## ZrAuSn intermetallic (Pnma)
PET-OMAD-S (machine-learned potential) results
Hill shear modulus: 41.07 GPa
polycrystalline Young's modulus (Hill): 110.9 GPa
Poisson's ratio from the Hill-averaged bulk and shear moduli: 0.350
aggregate compressional wave velocity VP: 3.985 km s⁻¹
polycrystalline shear wave velocity: 1.914 km s⁻¹
θD from the mean sound velocity: 235.7 K

## Hg6TeS5 (P31m)
Stillinger-Weber (force field) results
Hill shear modulus: 22.07 GPa
polycrystalline Young's modulus (Hill): 59.32 GPa
elastic stiffness constant C11: 94.59 GPa
elastic stiffness constant C12: 50.28 GPa
elastic stiffness constant C13: 45.39 GPa
elastic stiffness constant C33: 98.98 GPa

## CAtN (R3m)
DFT-LDA results
Hill shear modulus: 12.47 GPa
polycrystalline Young's modulus (Hill): 31.26 GPa
elastic stiffness constant C11: 12.24 GPa
elastic stiffness constant C12: 4.77 GPa
elastic stiffness constant C13: 1.36 GPa

## chromium cobalt boride Cr2CoB2 (Immm)
PET-OMat-S (machine-learned potential) results
Hill shear modulus: 182.4 GPa
polycrystalline Young's modulus (Hill): 449.2 GPa
Poisson's ratio from the Hill-averaged bulk and shear moduli: 0.231
aggregate compressional wave velocity VP: 8.636 km s⁻¹
polycrystalline shear wave velocity: 5.107 km s⁻¹
θD from the mean sound velocity: 817.0 K

## BaTl2Se2O8 (R-3m)
DFT (PBEsol) results
Hill shear modulus: 7.89 GPa
polycrystalline Young's modulus (Hill): 22.09 GPa
elastic stiffness constant C11: 46.69 GPa
elastic stiffness constant C12: 39.26 GPa
elastic stiffness constant C13: 26.64 GPa

## manganese cobalt tin silicide Mn4Co8Sn3Si (R-3m)
PET-OMat-S (machine-learned potential) results
Hill shear modulus: 85.90 GPa
polycrystalline Young's modulus (Hill): 222.7 GPa
elastic stiffness constant C11: 318.4 GPa
elastic stiffness constant C12: 124.4 GPa
elastic stiffness constant C13: 107.2 GPa
elastic stiffness constant C33: 326.9 GPa

## Np2Pt2Sn intermetallic (P4/mbm)
MACE-MPA-0 (machine-learned potential) results
Hill shear modulus: 31.42 GPa
polycrystalline Young's modulus (Hill): 85.95 GPa
elastic stiffness constant C11: 141.6 GPa
elastic stiffness constant C12: 86.62 GPa
elastic stiffness constant C13: 95.38 GPa
elastic stiffness constant C33: 138.1 GPa

## WCrPt2 intermetallic (Cmmm)
SevenNet-l3i5 (machine-learned potential) results
remark: not the ground state
Hill shear modulus: 108.7 GPa
polycrystalline Young's modulus (Hill): 289.1 GPa
Poisson's ratio from the Hill-averaged bulk and shear moduli: 0.330
aggregate compressional wave velocity VP: 4.936 km s⁻¹
polycrystalline shear wave velocity: 2.485 km s⁻¹
θD from the mean sound velocity: 338.2 K

## BaHSI (P63mc)
DFT (PBEsol) results
Hill shear modulus: 6.20 GPa
polycrystalline Young's modulus (Hill): 16.77 GPa
elastic stiffness constant C11: 28.48 GPa
elastic stiffness constant C12: 20.20 GPa
elastic stiffness constant C13: 11.63 GPa

## Y3ZrRh4 (P4/mmm)
PET-OMAD-S (machine-learned potential) results
Hill shear modulus: 35.47 GPa
polycrystalline Young's modulus (Hill): 96.91 GPa
elastic stiffness constant C11: 161.6 GPa
elastic stiffness constant C12: 101.9 GPa
elastic stiffness constant C13: 99.28 GPa
elastic stiffness constant C33: 160.8 GPa

## gold tin bismuth antimonide Au4Sn2BiSb (P2)
PET-MAD-S 1.6 (machine-learned potential) results
Hill shear modulus: 12.30 GPa
polycrystalline Young's modulus (Hill): 35.19 GPa
highest zone-center phonon frequency of the computed cell: 131.8 1/cm
energy per atom referenced to the I4/mmm atomic arrangement: 0.210 meV/atom
Poisson's ratio from the Hill-averaged bulk and shear moduli: 0.430
aggregate compressional wave velocity VP: 2.909 km s⁻¹

## Ga3Al5As3Sb5 (R3m)
DFT (PBEsol) results
Hill shear modulus: 31.44 GPa
polycrystalline Young's modulus (Hill): 79.85 GPa
elastic stiffness constant C11: 103.7 GPa
elastic stiffness constant C12: 38.32 GPa
elastic stiffness constant C13: 30.43 GPa
elastic stiffness constant C33: 115.1 GPa

## tin silicide SnSi5 (R32)
PET-OMat-S (machine-learned potential) results
Hill shear modulus: 47.37 GPa
polycrystalline Young's modulus (Hill): 117.0 GPa
elastic stiffness constant C11: 139.9 GPa
elastic stiffness constant C12: 48.84 GPa
elastic stiffness constant C13: 31.02 GPa
elastic stiffness constant C33: 161.6 GPa

## Fe5CoNi6 intermetallic (Cmmm)
EAM (force field) results
Hill shear modulus: 56.55 GPa
polycrystalline Young's modulus (Hill): 150.2 GPa
Poisson's ratio from the Hill-averaged bulk and shear moduli: 0.328
aggregate compressional wave velocity VP: 5.103 km s⁻¹
polycrystalline shear wave velocity: 2.581 km s⁻¹
θD from the mean sound velocity: 384.4 K

## Mo2CrPtN (P4/mmm)
MACE-MPA-0 (machine-learned potential) results
Hill shear modulus: 113.2 GPa
polycrystalline Young's modulus (Hill): 299.2 GPa
elastic stiffness constant C11: 539.8 GPa
elastic stiffness constant C12: 163.9 GPa
elastic stiffness constant C13: 179.5 GPa
elastic stiffness constant C33: 406.9 GPa

## mercury aluminum oxide HgAl2O4 (P-42m)
r2SCAN meta-GGA results
Hill shear modulus: 37.42 GPa
polycrystalline Young's modulus (Hill): 101.0 GPa
elastic stiffness constant C11: 140.7 GPa
elastic stiffness constant C12: 109.5 GPa
elastic stiffness constant C13: 81.99 GPa